First-principles data

| crystal | space group | observed | functional | result |
|---|---|---|---|---|
| Nd2Te3 | Pnma, no. 62 | density 7 g/cm³ (orthorhombic, 298 K) | r2SCAN meta-GGA | density 6.74 g/cc; decomposition energy ΔE_d (compound minus competing phases) -58 meV per atom |
| YPaO4 | I41/amd, no. 141 | - | r2SCAN meta-GGA | density 8.26 g/cc; decomposition energy ΔE_d (compound minus competing phases) -156 meV per atom; cohesive energy 7.64 eV per atom |
| Rb11Na6MoBi5Cl | P31m, no. 157 | - | r2SCAN+rVV10 | density 3.59 g/cc; decomposition energy ΔE_d (compound minus competing phases) 248 meV per atom; cohesive energy 1.86 eV per atom |
| Ac2Ni2Ga | Immm, no. 71 | - | r2SCAN meta-GGA | density 9.33 g/cc; decomposition energy ΔE_d (compound minus competing phases) 87 meV per atom; cohesive energy 4.18 eV per atom; density of states at the Fermi level 0.77 per eV per atom |